Calculated properties

formula	symmetry	functional	remark	magnetization M [Bohr magnetons per atom]
ZrCoNi<sub>2</sub>P	Cmce, #64	r2SCAN+rVV10	the magnetic order is undecided	0.08
SiSb<sub>4</sub>	I4<sub>1</sub>/a, #88	r2SCAN+rVV10	-	0.00